Computed values

## tetragonal N3Ta4 (I4/mmm), Cu_{i} diffusion, alloy with ordered site occupancies
r2SCAN results
QTAIM (Bader) net atomic charge of Cu at the saddle point: -0.85 e
transition-state copper magnetic moment: 0.0 μ_B
transition-state relaxation volume: 15.7 Å^3
minimum Cu-Ta distance at the transition state: 2.16 Å
minimum Cu-N distance at the transition state: 2.72 Å

## amorphous HfO2 surface with an OH density of 6.7 nm⁻², reaction O-[C4H12NSi]* + Hf(MeCp)2Me2 → O-Hf(MeCp)2Me* + [C4H12NSi]Me (Hf(MeCp)2Me2 = dimethylbis(methylcyclopentadienyl)hafnium) at a full inhibitor layer of bis(dimethylamino)dimethylsilane (bound by SiMe2(NMe2)2 + H* → SiC4H12N* + C2H7N; 1.7 per nm²), less one molecule per cell,, 1.19 nm² supercell
ωB97M-V//r²SCAN+rVV10 results
remark: not checked against measurements; an unconfirmed saddle; one patch of a glass that a learned potential made; other bonds change too
transition-state energy referenced to the reactants at infinite separation: 1.49 eV
activation barrier from the adsorbed state: 2.93 eV